Simulation summary

crystal, space group, case, theory, remark, "dislocation binding energy of the defect with charge -1, positive if attractive [eV]"
GaAs (gallium arsenide), "F-43m, cubic", "Ge_As at the As core of the 90° Shockley partial dislocation, Burgers vector 1/6⟨112⟩, line along ⟨110⟩, glide plane (111), core structure: glide set, with the double-period reconstruction, one defect per 16.0 Å of line", dielectric-dependent r2SCAN hybrid on r2SCAN geometries, "the same calculation in r2SCAN missed its lab check in Si; includes the potential of a charged line, which depends on the cell", 0.94